First-principles data

We ran r2SCAN+rVV10 on Br$_{6}$DyPbTl [P$\bar{3}$1c] and found that its in-plane electron effective mass m*$_{ab}$ is 1.4 m0 and its effective electron mass in the c direction is 1.6 m0. We ran r2SCAN+rVV10 on kalicinite (potassium hydrogen carbonate) and found that its m$_{e}$* (3° from a*) is 1.6 m0 and its electron effective mass perpendicular to that direction is 0.68 m0. When Bi$_{2}$GdLi$_{2}$Na [P$\bar{3}$m1] is calculated with r²SCAN, the in-plane electron effective mass m*$_{ab}$ is 0.40 m0 and the effective electron mass in the c direction is 1.5 m0. When Br$_{6}$HgMnNa$_{2}$ [R3] is calculated with r2SCAN+U+rVV10, the in-plane electron effective mass m*$_{ab}$ is 0.56 m0 and the effective electron mass in the c direction is 0.44 m0. We ran r2SCAN+rVV10 on HgO$_{2}$Ra [R$\bar{3}$m] and found that its in-plane electron effective mass m*$_{ab}$ is 0.62 m0 and its effective electron mass in the c direction is 0.43 m0. We ran r²SCAN on O$_{9}$Se$_{2}$Ta$_{2}$ [P2$_{1}$/c] and found that its conduction-band effective mass along a is 3.5 m0, its electron effective mass along the b axis is 5.6 m0 and its effective mass of electrons along the ab-plane normal is 10 m0. When C$_{22}$H$_{28}$CoN$_{2}$O$_{10}$ [P$\bar{1}$] is calculated with r2SCAN+rVV10, the effective electron mass in the c direction is 3.5 m0 and the electron effective mass at 15° from the b axis is 14 m0. We ran r²SCAN on AuCs$_{3}$Ge$_{4}$ [Pmmn] and found that its effective electron mass in the c direction is 0.41 m0, its conduction-band effective mass along a is 1.0 m0 and its electron effective mass along the b axis is 1.0 m0.